Simulation summary

[r2SCAN] Ta3Hf3BC5 in Cm, under biaxial strain of +1.6% in the (001) plane, other dimensions fixed: density of states N(E) averaged over approximately E_F ± 0.4 eV = 0.249 states/eV per atom